Task: estimate the HSE06+rVV10 on r2SCAN+rVV10 geometries result for isolated Mn atom on substrate-free 1T-SnS2 single layer with a cross-layer S vacancy pair on nearest-neighbour top and bottom sites (remark: not checked against measurements; a lower state that displaces an atom of the sheet isn't counted).
Answer: out-of-plane migration barrier through the layer, starting at the deepest site 2.25 eV

Task: estimate the RPBE on r2SCAN+rVV10 geometries result for one Mn atom on a free-standing InSe monolayer missing one Se atom from its upper face (remark: not checked against measurements; leaving the opening costs more).
Answer: out-of-plane migration barrier through the layer, starting at the deepest site 1.63 eV

Q: What does rev-vdW-DF2 on r2SCAN+rVV10 geometries give for single Mo atom on suspended single-layer 1T-TiS2 with one V_S in the top face (remark: not checked against measurements; assumes that the spin changes freely)?
A: The out-of-plane migration barrier through the layer, starting at the deepest site is 1.55 eV.

Q: What does RPBE on r2SCAN+rVV10 geometries give for one Ga atom on free-standing monolayer 1H-MoS2 with a vacancy of one Mo and three of its S neighbours (cut from the upper face) (remark: not checked against measurements; leaving the opening costs more)?
A: The out-of-plane migration barrier through the layer, starting at the deepest site is 0.60 eV.

Q: What does RPBE on r2SCAN+rVV10 geometries give for W adatom on free-standing O-doped 1H-WSe2 monolayer (one upper-face Se replaced by O) (remark: not checked against measurements; the top is a crossing of two electronic states; assumes that the spin changes freely; a lower state that displaces an atom of the sheet isn't counted)?
A: The out-of-plane migration barrier through the layer, starting at the deepest site is 2.21 eV.

Task: estimate the rev-vdW-DF2 on r2SCAN+rVV10 geometries result for one Ti atom on free-standing monolayer GaS with one S vacancy in the upper face (remark: not checked against measurements; leaving the opening costs more; a lower state that displaces an atom of the sheet isn't counted).
Answer: out-of-plane migration barrier through the layer, starting at the deepest site 2.25 eV

Q: What does HSE06+rVV10 on r2SCAN+rVV10 geometries give for one Ir atom on free-standing pristine monolayer WSe2 in the 1H phase, under 4% biaxial tension (remark: not checked against measurements)?
A: The out-of-plane migration barrier through the layer, starting at the deepest site is 2.27 eV.

Task: estimate the RPBE on r2SCAN+rVV10 geometries result for single tantalum adatom on suspended monolayer SnS2 (1T polytype) without defects (remark: not checked against measurements; may not be converged; a lower state that displaces an atom of the sheet isn't counted).
Answer: out-of-plane migration barrier through the layer, starting at the deepest site 3.73 eV

Task: estimate the r2SCAN+rVV10 on rev-vdW-DF2 geometries result for Rh single atom + V_S(top) in free-standing 1H-NbS2 monolayer (remark: not checked against measurements; noisy, as this method makes the sheet falsely magnetic).
Answer: out-of-plane migration barrier through the layer, starting at the deepest site 1.82 eV

Task: estimate the RPBE on r2SCAN+rVV10 geometries result for one Fe atom on free-standing pristine monolayer 1T-PtS2 (remark: not checked against measurements; assumes that the spin changes freely).
Answer: out-of-plane migration barrier through the layer, starting at the deepest site 1.85 eV

Task: estimate the r2SCAN+rVV10 result for single rhodium adatom on suspended monolayer PtSe2 (1T polytype) without defects (remark: not checked against measurements; may not be converged).
Answer: out-of-plane migration barrier through the layer, starting at the deepest site 1.58 eV

Q: What does RPBE on r2SCAN+rVV10 geometries give for one Ni atom on an ideal, vacancy-free InSe ML membrane (freestanding) (remark: not checked against measurements)?
A: The out-of-plane migration barrier through the layer, starting at the deepest site is 1.40 eV.

Q: What does RPBE on r2SCAN+rVV10 geometries give for single Mo atom on freestanding graphene with a divacancy whose 4 edge carbons each bind a single H (remark: not checked against measurements; a lower state that displaces an atom of the sheet isn't counted)?
A: The out-of-plane migration barrier through the layer, starting at the deepest site is 3.48 eV.

Task: estimate the RPBE on r2SCAN+rVV10 geometries result for one Fe atom on a free-standing GaSe monolayer missing one Se atom from its upper face (remark: not checked against measurements; leaving the opening costs more).
Answer: out-of-plane migration barrier through the layer, starting at the deepest site 2.45 eV

Task: estimate the HSE06+rVV10 on r2SCAN+rVV10 geometries result for single rhenium adatom on suspended monolayer TiS2 (1T polytype) without defects (remark: not checked against measurements).
Answer: out-of-plane migration barrier through the layer, starting at the deepest site 1.61 eV

Q: What does RPBE on r2SCAN+rVV10 geometries give for one Mg atom on an ideal, vacancy-free InSe ML membrane (freestanding) (remark: not checked against measurements; may not be converged)?
A: The out-of-plane migration barrier through the layer, starting at the deepest site is 1.32 eV.